{"formula": "Ti5Au2Al", "sg": "I4/mmm", "xc": "optB88-vdW", "calculated VBM–CBM gap [eV]": 0.00}
{"formula": "(11-20) YHfPt4Ga2 surface", "sg": "#187", "case": "6.4-Å-thick slab", "xc": "HISS", "calculated VBM–CBM gap [eV]": 0.00}
{"formula": "(11-20) YbCuSb surface", "sg": "#186", "case": "8.9-Å-thick slab", "xc": "GGA-PBEsol", "remark": "doubtful", "calculated VBM–CBM gap [eV]": 0.00}
{"formula": "(110) ordered Hg0.5Zn0.5Se surface", "sg": "#122", "case": "10.4-Å-thick slab", "xc": "GGA-PBEsol", "calculated VBM–CBM gap [eV]": 0.93}